Calculated properties

S substituting for Sc at the Σ5 (210)[001] symmetric tilt grain boundary in L12 Al<sub>3</sub>Sc (GB solute coverage = 0.89 atoms nm⁻²) was studied in r2SCAN (remark: not checked against measurements), where its segregation energy from the same sort of site in bulk Al<sub>3</sub>Sc (negative if bound) at the most stable site equals -1.31 eV.
The initial uptake of HfCl4 after the inhibitor ethanol (100 Pa; a layer with a one-molecule gap in each cell wherever it stays) on bare TiN(100) versus amorphous SiO<sub>2</sub> with 4.1 OH per nm² (p<sub>precursor</sub> = 10 Pa) was studied in transition-state theory on optB88-vdW//r2SCAN+rVV10 (no better than guessing on published processes) (remark: r2SCAN+rVV10 missed its lab check on sticking probabilities; first steps on ideal surfaces, not a film's selectivity; one patch of a glass that a learned potential made; the slab has a lower form; this approach missed its lab check on selectivity; uptake on TiN(100) is rough), where its orders of magnitude in uptake-rate ratio, TiN(100) over SiO<sub>2</sub>, at 150 °C equals -0.9, its orders of magnitude in uptake-rate ratio, TiN(100) over SiO<sub>2</sub>, at 250 °C equals -1.6 and its orders of magnitude in uptake-rate ratio, TiN(100) over SiO<sub>2</sub>, at 350 °C equals -1.9.
CoCp(CO) adsorbed on Si-terminated CoSi2(111) was studied in rev-vdW-DF2, where its smallest bond length between Co of the adsorbate and Si of the surface equals 2.30 Å, its shortest adsorbate-surface Co-Co bond length equals 2.44 Å, its smallest bond length between C of the adsorbate and Si of the surface equals 2.02 Å, its smallest bond length between C of the adsorbate and Co of the surface equals 1.94 Å, its longest Co-C bond length in the adsorbate equals 2.36 Å and its longest C–C bond in the adsorbed species equals 1.50 Å.
AuCu3-type YSn<sub>3</sub> (r2SCAN-optimized geometry) was studied in PBEsol, where its ballistic conductance per unit area across the (001) plane equals 0.823 ×10¹⁵ S/m², its ballistic conductance per unit area across the (110) plane equals 0.793 ×10¹⁵ S/m² and its ballistic conductance per unit area across the (111) plane equals 0.790 ×10¹⁵ S/m².
The (Va<sub>N</sub>–S<sub>N</sub>) defect complex in aluminium nitride (minimum-energy geometry along the jump path) was studied in DD-r2SCAN (remark: the pair may not be bound; a rival form or path lies close; not checked against measurements), where its lowest eigenvalue of the elastic dipole tensor in charge state +2, with the Fermi level at the VBM (positive for lattice expansion) equals 9.8 eV, its intermediate principal double-force moment of the defect (elastic dipole, positive = expansive), charge +2, Fermi level at the top of the valence band equals 10.6 eV and its highest principal component of the elastic dipole tensor, P<sub>max</sub> (charge state +2, Fermi level at the valence band maximum, positive for expansion of the host) equals 24.9 eV.
Within PBE0-D3(BJ)//ωB97X-D3(BJ), the vapor-phase elimination of atomic Cl from GeCl<sub>2</sub>(NH<sub>3</sub>) to give GeCl(NH<sub>3</sub>) (remark: not checked against measurements) is found to have a BDE(0 K) of 4.14 eV.
Within PBE0-D3(BJ), gaseous TiI3 is found to have a d(Ti-I), centre to ligand of 2.552 Å, an IAO atomic charge at the Ti centre of 0.97 e and a Bader partial charge on the Ti centre of 1.57 e.
the formation of SiH<sub>3</sub>SiH<sub>2</sub>* and HF* from Si<sub>2</sub>H<sub>6</sub>* and F* on the Si-terminated (011) facet of IrSi (unit cell with b < a < c) was studied in harmonic transition-state theory on optB88-vdW//rev-vdW-DF2 (remark: the same calculation in rev-vdW-DF2 missed its lab check on barriers; the path may rise further; only an estimate, as no saddle converged), where its log10 of the forward rate constant in s⁻¹ at 200 °C, per site at unit coverages equals 8.6, its log10 of the forward rate constant in s⁻¹ at 300 °C, per site at unit coverages equals 9.2 and its log10 of the forward rate constant in s⁻¹ at 400 °C, per site at unit coverages equals 9.6.
Within optB88-vdW//rev-vdW-DF2, the reaction HI* + O* → OH* + I* on Al-terminated Al<sub>3</sub>Ti(110) (remark: not checked against measurements) is found to have a ΔE<sub>rxn</sub> (species adsorbed separately) of -0.64 eV.
the dissociation of adsorbed CH<sub>3</sub>C(CH<sub>3</sub>)N into adsorbed CH<sub>3</sub>C(CH<sub>2</sub>)N and H on W(110) was studied in optB88-vdW//rev-vdW-DF2 (remark: the same calculation in rev-vdW-DF2 missed its lab check), where its transition-state energy relative to the adsorbed reactant equals 0.65 eV.
the aqueous cleavage of the Ge-Si bond of GeH-Si at a corner of a ten-atom cage cut from silicon and capped with H, as on a (111) face, with Si elsewhere (a cluster model of SiGe) by water (direct reaction in pure water with 3 more waters included explicitly, no intermediate adduct) was studied in r2SCAN-D4/SMD//B3LYP-D4 (remark: this method missed its lab check), where its G<sub>rel</sub> of the reactant complex (RC) at 25 °C, with the infinitely separated reactants set to zero equals 20.8 kJ/mol, its Gibbs free energy of the first transition state (Ge-O bond formation and Ge-Si bond cleavage) relative to the separated reactants at 25 °C equals 190.5 kJ/mol, its Gibbs free energy change from the separated reactants to the bond-cleaved intermediate bearing a new group on the central atom at 25 °C equals 171.0 kJ/mol and its relative Gibbs energy of the post-reaction complex (25 °C, separated reactants as zero) equals 49.0 kJ/mol.
An O atom (bonded to 1 In, 1 Ga and 1 Zn; 2.82 Å from the defect) at an O vacancy holding one H (charge +1; as H on metal; the missing O was bonded to 2 In, 1 Ga and 1 Zn; nearest metals Ga at 2.0 Å, In at 2.0 Å, In at 2.5 Å, Zn at 2.8 Å and Zn at 3.5 Å) in low-density a-InGaZnO<sub>4</sub> (ρ = 4.75 g/cm³) was studied in r2SCAN (remark: not checked against measurements; a learned potential made the glass; without the cell's charged background, about 0.2 eV higher per unit of positive charge; with the core hole its sign may differ), where its initial-state O 1s binding energy relative to the average for oxygen in the defect-free film equals 0.26 eV and its O 1s binding energy shift without final-state effects, relative to the same atom in the absence of the defect equals 0.17 eV.
an O vacancy in a stack of monoclinic HfO<sub>2</sub>(010) sandwiched between Mo(110) electrodes (distance to the outermost electrode plane 4.5 Å, interface 2, in HfO<sub>2</sub> (monoclinic), coordination 3 Hf, sheet density 9.4×10¹³ cm⁻²) was studied in r2SCAN (remark: one site in one model; not checked against measurements), where its formation energy with E<sub>F</sub> at the electrode Fermi level, relative to O<sub>2</sub> molecules equals 6.27 eV, its ΔE(O at this site → O interstitial inside the metal electrode), negative if downhill equals 5.50 eV and its O transfer energy from this site to the nearer interface (negative = favourable) equals 1.35 eV.
The reaction [C3H7O]* + Hf(NMe2)4 → NMe2* + [C3H7O]Hf(NMe2)3 (Hf(NMe2)4 = tetrakis(dimethylamido)hafnium) at a full inhibitor layer of isopropanol (bound by iPrOH → C3H7O* + ½ H2; 3.8 per nm²) on clean ruthenium (0001) surface (lateral cell area 1.57 nm², under 10 Pa of gas) was studied in transition-state theory on rev-vdW-DF2//r2SCAN+rVV10 (remark: not checked against measurements; from a constrained structure, not a true saddle; the top may be a constrained point on the way into the layer; with estimated vibrations), where its log10 of the surface reaction rate constant relative to the adsorbed state, k in s⁻¹, T = 250 °C equals -4.0.
the gas-phase dissociative electron attachment e⁻ + i-C3F7I → CF3CFICF2⁻ (as loosely held pieces) + F (parent molecule: heptafluoro-2-iodopropane) was studied in B2GP-PLYP-D3(BJ)//ωB97X-D3(BJ) (remark: not checked against measurements), where its 0 K thermochemical limit for the reaction equals 1.55 eV.
gadolinium- and scandium-doped Pca2_1 Hf<sub>0.5</sub>Zr<sub>0.5</sub>O<sub>2</sub> with the two dopants on 3.12% and 3.12% of the cation sites respectively and 1.56% of the O sites vacant for charge compensation (fully relaxed, single Hf<sub>15</sub>Zr<sub>15</sub>GdScO<sub>63</sub> SQS) was studied in r2SCAN+rVV10 (remark: not checked against measurements), where its B<sub>H</sub> equals 215 GPa and its G<sub>VRH</sub> equals 106 GPa.
two H trapped at one O vacancy in amorphous Ga–Zn–O with an Ga:Zn cation ratio of 1:5 (averaged across sites, E<sub>F</sub> at the CBM, relative to half the O<sub>2</sub> and half the H<sub>2</sub> energies) was studied in HISS (remark: a learned potential made the glass; not checked against measurements), where its charged-state formation energy (q = +2) equals 4.22 eV and its charged-state formation energy (q = 0) equals 3.55 eV.
Within r2SCAN on r2SCAN+rVV10 geometries, the reaction Zr-O + H2O → Zr-OH + H-O of one molecule with one Zr-O bond in glassy ZrSiO<sub>4</sub> (one bond chosen for a low-lying TS, d(Zr–O) = 2.07 Å, ∠Zr–O–Zr = 99° and 155° from this bond, 5 O on the attacked Zr, 3 Zr on the leaving O) (remark: the same calculation in r2SCAN+rVV10 missed its lab check on reaction energies; a learned potential made the glass; other bonds change too; the search is unsure in glasses with a metal; the attacked bond doesn't fully break) is found to have an E(product) − E(empty glass) − E(free molecule) of -0.99 eV.
the gas-phase EI fragmentation pathway RuHCl + e⁻ → RuCl + H⁺ + 2e⁻ was studied in r2SCAN-D4//ωB97X-D3(BJ) (remark: not checked against measurements; a ground state's spin is unsure), where its 0 K thermochemical limit for the reaction equals 16.18 eV.
A C atom (in CH3O2; bonded to 2 H and 2 O) of reacted HCOOH (turned into CH3O2 (with H from the slab, on Si)) on H/Si(100)-(2×1) (1 ML, one H per dimer atom) (adsorbed at an areal density of 0.85/nm²) was studied in HSE06 ΔSCF on r2SCAN+rVV10 geometries (remark: not checked against measurements; other products may be lower), where its C 1s core-level binding energy shift ΔE<sub>B</sub> referenced to C coordinated by H and 2 O in the free HCOOH molecule equals -3.28 eV.
An O vacancy (charge +1; the missing O was bonded to 1 In and 2 Ga; nearest metals In at 1.5 Å, Ga at 1.8 Å, Ga at 3.5 Å, Ga at 3.5 Å and In at 3.5 Å) in amorphous In-Ga oxide (In:Ga = 1:1) was studied in r2SCAN (remark: not checked against measurements; a learned potential made the glass; this form is never the stable one in HSE06), where its In, Ga and H hyperfine-induced ESR width (SD of the full spectrum about its centre) equals 239.1 mT, its RMS field spread σ<sub>B</sub> of the whole In, Ga and H EPR hyperfine pattern about its center of gravity (largest single-nucleus contribution excluded) equals 22.9 mT and its spin-density participation ratio normalised to a cell of about 180 atoms equals 0.046.
cation-codoped polar orthorhombic Hf<sub>0.5</sub>Zr<sub>0.5</sub>O<sub>2</sub> containing Al (6.25% of cation sites) and Ta (6.25% of cation sites) ((001) film with ε<sub>xx</sub> = ε<sub>yy</sub> = -2% in the film plane, one quasirandom Hf<sub>14</sub>Zr<sub>14</sub>Al<sub>2</sub>Ta<sub>2</sub>O<sub>64</sub> supercell, monodomain, index 1 for the long axis, index 3 for the polarization direction relative to fluorite) was studied in r2SCAN+rVV10, where its clamped-ion piezoelectric constant e33 equals 0.62 C m⁻², its e33^int equals -1.49 C m⁻² and its clamped-ion elastic stiffness constant c33 equals 457 GPa.
Within ωB97M-V//ωB97X-D3(BJ), the gas-phase dissociation Mg(allyl)⁺ → Mg + allyl⁺ (remark: not checked against measurements) is found to have a ΔE<sub>diss</sub>(0 K) of 1.87 eV.
Within PBEsol on HSE06 geometries, N on O's site in alpha-quartz SiO2 (P3221) (charge 0, spin 1/2, about C1 symmetry) is found to have a spin population summed over all N atoms of 0.81 electrons, a spin population summed over all O atoms of 0.17 electrons and a spin population summed over all Si atoms of 0.02 electrons.
Within PBEsol, polar o-HfO<sub>2</sub> co-doped with cation-site Sc (12.5%) and anion-site F (6.25%) (zero stress, single Hf<sub>28</sub>Sc<sub>4</sub>O<sub>60</sub>F<sub>4</sub> SQS, homogeneous polarization switching via Pbcm, O ions crossing the cation planes) (remark: the same calculation in r2SCAN+rVV10 missed its lab check; real films switch at far lower fields) is found to have an ideal coercive field from the steepest point of the switching energy profile, forward of 16.3 MV/cm and an intrinsic coercive field from the maximum slope of the switching path, backward of 16.5 MV/cm.
gaseous LuF (name: lutetium monofluoride) was studied in r2SCAN-D4//ωB97X-D3(BJ) (remark: not checked against measurements), where its vertical ionization energy equals 6.95 eV and its first adiabatic ionization energy equals 6.90 eV.
Within ωB97M(2)//PBE0-D3(BJ), the gas-phase reaction Hf(NHMe)(OMe)3 → HfH(OMe)3 + HN=CH2 (remark: not checked against measurements; the saddle lies below the separated products) is found to have a ΔH‡_298K for a single step of 178.0 kJ/mol.
pyrrole adsorbed on bare RuO2(110) (coverage 0.85 per nm², intact) was studied in r2SCAN+rVV10 (remark: the slab's magnetism is unchecked; the slab's magnetism is probably much exaggerated), where its deformation energy of the substrate equals 2.28 eV, its distortion energy of the adsorbate, E<sub>dist</sub>,ads equals 3.91 eV, its interaction term of the adsorption energy, with adsorbate and surface in their deformed geometries equals -8.21 eV and its nonlocal dispersion component of E<sub>ads</sub> equals -0.57 eV.
Within B3LYP-D4/C-PCM with no outer waters, the [Ru(C<sub>3</sub>H<sub>3</sub>NS)(H<sub>2</sub>O)<sub>5</sub>]3+ cation in aqueous media (octahedral, doublet, ligand bound by 1 ring N; ligand, in any protonation state: thiazole) is found to have a highest ν<sub>harm</sub> of 3782 cm-1.
Within CCSD(T)//ωB97X-D3(BJ), the gas-phase dissociative electron attachment e⁻ + Si(NMe2)(OEt) → Si(NMe2) + OEt⁻ (remark: not checked against measurements) is found to have a 0 K thermochemical limit for the reaction of 2.96 eV.
the gas-phase dissociation Y(vinyl)Cl2 → Y(vinyl)Cl + Cl was studied in B2GP-PLYP-D3(BJ)//ωB97X-D3(BJ) (remark: not checked against measurements), where its BDE(0 K) equals 5.35 eV.
a 5-layer stack of WSe2 in AbA BcB AbA BaB CbC stacking (sites lettered from the bottom, anions in capitals) was studied in optB86b-vdW (remark: not checked against measurements), where its cell parameter a (kept at the isolated-layer value) equals 3.297 Å, its E<sub>b</sub> per interface equals 24.98 meV/Å², its electrostatic potential offset between vacuum plateaus (top minus bottom) equals 50.8 mV and its P_2D (out of plane, positive upward) equals 0.450 pC/m.